First-principles data

G₀W₀@r²SCAN, before the exciton run on AlVO4 (P3121, #152) finished: calculated fundamental gap from G0W0 without electron–hole interaction = 6.49 eV
r²SCAN+U run on Ba2NiPdO5 (P4/nmm, #129) finished: atomic volume = 14.5 Å3/atom
r2SCAN run on Ta3Ru5 (Cmmm, #65) finished: ΔH_f = -0.36 eV atom⁻¹
r2SCAN run on Hf2Ta5W6 (R-3m, #166) finished: calculated bandgap energy = 0.00 eV
r2SCAN run on Ti5Mn7N2 (I-4m2, #119) finished: ΔH_f = -0.57 eV atom⁻¹
r²SCAN+rVV10 run on Li3NbTe4(111) surface (P-43m, #215) (remark: perhaps lowered by a distortion) finished: surface energy per unit area = 0.39 J/m2
r2SCAN run on CoSc2VN4 (P-1, #2) finished: theoretical density = 5.18 g cm⁻³, energy above the lowest-energy combination of other phases = 116 meV atom⁻¹, atomisation energy per atom = 5.89 eV atom⁻¹
r²SCAN+rVV10 run on Rb3SbTe4 (Pnma, #62) finished: magnetic moment = 0.00 μ_B/atom
HSE06+D3 run on Cu3SF (P31c, #159) finished: magnetic moment = 0.00 μ_B/atom
r²SCAN+rVV10 run on IrWSe5 (P1, #1) finished: calculated bandgap energy = 0.00 eV
r2SCAN run on Ga5Si (R-3m, #166) finished: theoretical density = 4.91 g cm⁻³, energy above the lowest-energy combination of other phases = 31 meV atom⁻¹, atomisation energy per atom = 3.11 eV atom⁻¹, total DOS at the Fermi energy = 0.34 per eV per atom
HSE06 run on Li2FeP4O12 (Pmna, #53) (remark: the magnetic order is undecided) finished: largest site-resolved magnetic moment = 3.46 Bohr magnetons, μ_0M_s = 0.00 T, energy advantage of parallel spin alignment over the best alternative arrangement = 0.0 meV per magnetic atom
r²SCAN+rVV10 run on SrSnO2 (Pbca, #61) finished: theoretical density = 5.45 g cm⁻³, energy above the lowest-energy combination of other phases = 43 meV atom⁻¹, atomisation energy per atom = 5.11 eV atom⁻¹
r²SCAN+rVV10 run on W3As4Se12(10-10) surface (P31m, #157) finished: surface energy per unit area = 1.06 J/m2
r2SCAN run on ZrCoAs (F-43m) finished: ΔH_f = -0.89 eV atom⁻¹
r²SCAN+rVV10 run on CuSc2O3(TeO3) (Pca21, #29) finished: ΔH_f = -2.40 eV atom⁻¹